DFT results

1. diamond-cubic germanium [No. 227], N at a substitutional site next to S at a substitutional site, at the measured lattice, charge +1, atom: Ge with 1 N at 1.94 Å and 3 Ge at 2.45 to 2.52 Å, 1.9 Å from the defect: r²SCAN net Bader charge on Ge in the ground state 0.51 e, change in Ge Bader charge relative to the perfect crystal 0.51 e